DFT results

At the PBE level, LiFeAs (P4/nmm) (spins ferromagnetic) shows a theoretical electronic band gap of 0.0 eV.
According to HSE06@PBE, a two-dimensional crystal of Ga6TeSe3S2 has a theoretical minimum direct band gap of 2.885 eV.
At the PBE level, ordered Sn0.5Si0.5O2 (Cmmm, #65) shows a lattice parameter a of 6.328 Å, a lattice parameter b of 6.506 Å, a c lattice constant of 2.979 Å, a mass per unit volume of 5.708 g/cm³, an average nearest-neighbour interatomic distance of 1.854 Å and a minimum distance from Sn to its nearest neighbors of 2.037 Å.
According to LDA, ScSnGeSbSe5 (P3m1, #156) ((0001) biaxial strain, ε = +1%) (remark: doubtful: it includes the strain energy of another functional's geometry) has an E_strain of 11.36 meV per atom.
At the vdW-DF-cx level, In3GaN4 (P3m1) (remark: doubtful: it includes the strain energy of another functional's geometry) shows a ΔE relative to Pm of 18.01 meV per atom.
According to LDA, a two-dimensional crystal of CaSnF2I2 has an average in-plane Young's modulus of the sheet of 58.52 N/m.
According to PBEsol, Zr2N2O (I4/mmm, #139) has a theoretical electronic band gap of 1.5 eV.
According to PBE, ordered Ga0.5Al0.5N (Pmn2_1, #31) ((001) biaxial strain, ε = +1.6%) has a conduction-band effective mass of 0.23 m0.